Computed values

Compound & Symmetry & Case & Functional & Remark & Result \\
\hline
Sc₃ZnAl₃Ge₂(0001) slab & P-62m, no. 189 & Al₃Ge₂-terminated, with Sc₃Zn beneath & DFT-r2SCAN & - & work function Φ 4.73 eV \\
Al₃.₇₃₃Y₀.₂₆₇C₃ & R-3m, no. 166 & statistically disordered mixed crystal & DFT-r2SCAN & The semilocal gap was 0.06 eV narrower at other k-points than at the end members' valleys, so the gap is too wide by about that & cell volume per atom 12.0 Å3/atom \\
CaZr₂TeO₈ & Cmmm, no. 65 & tellurium antisite on the zirconium site & DFT-HSE06 & further charges may be stable & transition level (2+/0) above Ev 2.04 eV; transition level (2+/0) below Ec 1.90 eV \\
CuₓAg₁₋ₓGaS₂ (x = 0.125) & I-42d, no. 122 & statistically disordered mixed crystal & DFT-HSE06 & - & calculated Eg (with SOC) 2.14 eV; calculated band-gap bowing 0.76 eV \\
Ag₂TiO₃(1 1 0) slab & C2/c, no. 15 & Ag-terminated, with O beneath, from the bulk band edges & DFT-r2SCAN & - & IP 6.07 eV \\
γ-Y₂Si₂O₇(0 1 1) slab & - & YO-terminated, with O beneath, from the bulk band edges & DFT-r2SCAN & - & conduction band minimum below the vacuum level 0.67 eV \\
Cd4SeS3 & R3m & Se vacancy, in the growth that favours it most & r2SCAN+rVV10 with HSE06 band edges & further charges may be stable & defect formation energy with EF halfway between the VBM and CBM 0.94 eV \\
In₃AlAs₄ & P-43m, no. 215 & aluminum vacancy diffusion, ion charge: 3, path: the easiest & HSE06 on a learned potential's paths & - & Em (hops between the migrating species' own sites only) 2.77 eV \\